DFT results

1. 4H-SiC (P6_3mc), vacancy-chlorine pair (V_Si–Cl_C), 4H polytype, charge 0, spin 1/2, on the hexagonal site of C and the quasi-cubic site of Si, about C1 symmetry, nucleus: C with 4 Si at 1.87 to 1.90 Å, 2.93 Å from the atom with the most spin: HSE06 hybrid DFT isotropic ¹³C hyperfine coupling constant 15.0 MHz, ¹³C anisotropic hyperfine parameter b (A∥ = a + 2b) 3.23 MHz, Voronoi spin population of the atom 0.029 electrons, local s-channel spin population (PAW-sphere projection) 0.003 electrons, net p-electron spin within the atom's projector augmented-wave sphere 0.016 electrons